[PBEsol on r²SCAN geometries] ZrC (zirconium monocarbide) (Fm-3m, cubic), dissolved Mg, element-rich limits at μi = μi(pure element) or where a vacancy formation energy reaches zero, other compounds neglected (remark: not checked against measurements): activation energy for interstitial diffusion at equilibrium under Zr-rich conditions, referenced to the most stable site = 4.69 eV, activation energy for interstitial diffusion at equilibrium under C-rich conditions, referenced to the most stable site = 5.66 eV
[PBEsol on r²SCAN geometries] Mo2C (dimolybdenum carbide) (Pbcn, orthorhombic), dissolved Re, element-rich limits at μi = μi(pure element) or where a vacancy formation energy reaches zero, other compounds neglected (remark: not checked against measurements): activation energy for interstitial diffusion at equilibrium under Mo-rich conditions, referenced to the most stable site = 6.32 eV, activation energy for interstitial diffusion at equilibrium under C-rich conditions, referenced to the most stable site = 6.62 eV
[r2SCAN] MoP (molybdenum phosphide) (P-6m2, hexagonal), dissolved V, element-rich limits at μi = μi(pure element) or where a vacancy formation energy reaches zero, other compounds neglected (remark: not checked against measurements): activation energy for interstitial diffusion at equilibrium under Mo-rich conditions, referenced to the most stable site = 6.21 eV, activation energy for interstitial diffusion at equilibrium under P-rich conditions, referenced to the most stable site = 7.62 eV
[RPBE on r²SCAN geometries] Ta2C (tantalum hemicarbide) (P-3m1, trigonal), dissolved Au, element-rich limits at μi = μi(pure element) or where a vacancy formation energy reaches zero, other compounds neglected (remark: not checked against measurements): activation energy for interstitial diffusion at equilibrium under Ta-rich conditions, referenced to the most stable site = 6.71 eV, activation energy for interstitial diffusion at equilibrium under C-rich conditions, referenced to the most stable site = 7.71 eV
[PBEsol on r²SCAN geometries] TaN (P-6m2), dissolved Ge, rich limits set by the pure elements or spontaneous vacancies, ignoring other compounds (remark: not checked against measurements): activation energy for interstitial diffusion at equilibrium under Ta-rich conditions, referenced to the most stable site = 8.97 eV, activation energy for interstitial diffusion at equilibrium under N-rich conditions, referenced to the most stable site = 11.57 eV
[PBEsol on r²SCAN geometries] HfC (Fm-3m), dissolved Fe, rich limits set by the pure elements or spontaneous vacancies, ignoring other compounds (remark: not checked against measurements): activation energy for interstitial diffusion at equilibrium under Hf-rich conditions, referenced to the most stable site = 2.97 eV, activation energy for interstitial diffusion at equilibrium under C-rich conditions, referenced to the most stable site = 4.19 eV
[RPBE on r²SCAN geometries] VN (vanadium mononitride) (P-6m2, hexagonal), dissolved Ta, element-rich limits at μi = μi(pure element) or where a vacancy formation energy reaches zero, other compounds neglected (remark: not checked against measurements; this route is in doubt): activation energy for interstitial diffusion at equilibrium under V-rich conditions, referenced to the most stable site = 12.06 eV, activation energy for interstitial diffusion at equilibrium under N-rich conditions, referenced to the most stable site = 14.01 eV
[optB86b-vdW on r²SCAN geometries] NbSi2 (niobium disilicide) (P6222, hexagonal), dissolved Be, element-rich limits at μi = μi(pure element) or where a vacancy formation energy reaches zero, other compounds neglected (remark: not checked against measurements): activation energy for interstitial diffusion at equilibrium under Nb-rich conditions, referenced to the most stable site = 2.95 eV, activation energy for interstitial diffusion at equilibrium under Si-rich conditions, referenced to the most stable site = 2.15 eV
[PBEsol on r²SCAN geometries] Ti (titanium) (P63/mmc, hexagonal), dissolved Rh (remark: the same calculation in r2SCAN missed its lab check): equilibrium activation energy for diffusion by the interstitial mechanism, relative to its most stable site = 1.78 eV
[optB86b-vdW on r²SCAN geometries] TiSi (titanium monosilicide) (Pnma, orthorhombic), dissolved In, element-rich limits at μi = μi(pure element) or where a vacancy formation energy reaches zero, other compounds neglected (remark: not checked against measurements): activation energy for interstitial diffusion at equilibrium under Ti-rich conditions, referenced to the most stable site = 7.01 eV, activation energy for interstitial diffusion at equilibrium under Si-rich conditions, referenced to the most stable site = 5.47 eV
[RPBE on r²SCAN geometries] Nb (niobium metal) (Im-3m, cubic), dissolved Cr (remark: the same calculation in r2SCAN missed its lab check): equilibrium activation energy for diffusion by the interstitial mechanism, relative to its most stable site = 2.62 eV
[optB86b-vdW on r²SCAN geometries] IrSi (iridium monosilicide) (Pnma, orthorhombic), dissolved Au, element-rich limits at μi = μi(pure element) or where a vacancy formation energy reaches zero, other compounds neglected (remark: not checked against measurements): activation energy for interstitial diffusion at equilibrium under Ir-rich conditions, referenced to the most stable site = 3.00 eV, activation energy for interstitial diffusion at equilibrium under Si-rich conditions, referenced to the most stable site = 4.30 eV
[r2SCAN] RhSi (rhodium silicide) (Pnma, orthorhombic), dissolved Pt, element-rich limits at μi = μi(pure element) or where a vacancy formation energy reaches zero, other compounds neglected (remark: not checked against measurements): activation energy for interstitial diffusion at equilibrium under Rh-rich conditions, referenced to the most stable site = 3.47 eV, activation energy for interstitial diffusion at equilibrium under Si-rich conditions, referenced to the most stable site = 5.16 eV
[PBEsol on r²SCAN geometries] WC (tungsten carbide) (P-6m2, hexagonal), dissolved Pt, element-rich limits at μi = μi(pure element) or where a vacancy formation energy reaches zero, other compounds neglected (remark: not checked against measurements): activation energy for interstitial diffusion at equilibrium under W-rich conditions, referenced to the most stable site = 10.15 eV, activation energy for interstitial diffusion at equilibrium under C-rich conditions, referenced to the most stable site = 10.64 eV
[PBEsol on r²SCAN geometries] Ta (Im-3m), dissolved Pd (remark: the same calculation in r2SCAN missed its lab check): equilibrium activation energy for diffusion by the interstitial mechanism, relative to its most stable site = 4.51 eV
[optB86b-vdW on r²SCAN geometries] IrO2 (iridium dioxide) (P42/mnm, tetragonal), dissolved Co, element-rich limits at μi = μi(pure element) or where a vacancy formation energy reaches zero, other compounds neglected (remark: not checked against measurements): activation energy for interstitial diffusion at equilibrium under Ir-rich conditions, referenced to the most stable site = 3.42 eV, activation energy for interstitial diffusion at equilibrium under O-rich conditions, referenced to the most stable site = 6.26 eV
[optB86b-vdW on r²SCAN geometries] WSi2 (tungsten disilicide) (I4/mmm, tetragonal), dissolved Be, element-rich limits at μi = μi(pure element) or where a vacancy formation energy reaches zero, other compounds neglected (remark: not checked against measurements; may not be converged with the cell's size; this route is in doubt): activation energy for interstitial diffusion at equilibrium under W-rich conditions, referenced to the most stable site = 5.31 eV, activation energy for interstitial diffusion at equilibrium under Si-rich conditions, referenced to the most stable site = 4.85 eV
[optB86b-vdW on r²SCAN geometries] Nb2N (P-31m), dissolved Ge, rich limits set by the pure elements or spontaneous vacancies, ignoring other compounds (remark: not checked against measurements; a lower, disordered structure isn't counted; this route is in doubt): activation energy for interstitial diffusion at equilibrium under Nb-rich conditions, referenced to the most stable site = 3.43 eV, activation energy for interstitial diffusion at equilibrium under N-rich conditions, referenced to the most stable site = 4.55 eV
[PBEsol on r²SCAN geometries] TiSi2 (Cmcm), dissolved Be, rich limits set by the pure elements or spontaneous vacancies, ignoring other compounds (remark: not checked against measurements): activation energy for interstitial diffusion at equilibrium under Ti-rich conditions, referenced to the most stable site = 4.93 eV, activation energy for interstitial diffusion at equilibrium under Si-rich conditions, referenced to the most stable site = 3.92 eV
[RPBE on r²SCAN geometries] NiSi (nickel monosilicide) (Pnma, orthorhombic), dissolved Cd, element-rich limits at μi = μi(pure element) or where a vacancy formation energy reaches zero, other compounds neglected (remark: not checked against measurements): activation energy for interstitial diffusion at equilibrium under Ni-rich conditions, referenced to the most stable site = 4.74 eV, activation energy for interstitial diffusion at equilibrium under Si-rich conditions, referenced to the most stable site = 3.81 eV
[RPBE on r²SCAN geometries] RuSi (ruthenium monosilicide) (Pm-3m, cubic), dissolved Sb, element-rich limits at μi = μi(pure element) or where a vacancy formation energy reaches zero, other compounds neglected (remark: not checked against measurements): activation energy for interstitial diffusion at equilibrium under Ru-rich conditions, referenced to the most stable site = 8.39 eV, activation energy for interstitial diffusion at equilibrium under Si-rich conditions, referenced to the most stable site = 7.92 eV
[r2SCAN] Ta2N (ditantalum nitride) (P-31m, trigonal), dissolved Ir, element-rich limits at μi = μi(pure element) or where a vacancy formation energy reaches zero, other compounds neglected (remark: not checked against measurements; a lower, disordered structure isn't counted; this route is in doubt): activation energy for interstitial diffusion at equilibrium under Ta-rich conditions, referenced to the most stable site = 4.99 eV, activation energy for interstitial diffusion at equilibrium under N-rich conditions, referenced to the most stable site = 6.53 eV
[PBEsol on r²SCAN geometries] Ni2Si (dinickel silicide) (Pnma, orthorhombic), dissolved Ta, element-rich limits at μi = μi(pure element) or where a vacancy formation energy reaches zero, other compounds neglected (remark: not checked against measurements; the whole cell distorts, so it may depend on the cell's size; this route is in doubt): activation energy for interstitial diffusion at equilibrium under Ni-rich conditions, referenced to the most stable site = 5.76 eV, activation energy for interstitial diffusion at equilibrium under Si-rich conditions, referenced to the most stable site = 5.34 eV
[RPBE on r²SCAN geometries] V2N (P-31m), dissolved Be, rich limits set by the pure elements or spontaneous vacancies, ignoring other compounds (remark: not checked against measurements): activation energy for interstitial diffusion at equilibrium under V-rich conditions, referenced to the most stable site = 2.82 eV, activation energy for interstitial diffusion at equilibrium under N-rich conditions, referenced to the most stable site = 3.80 eV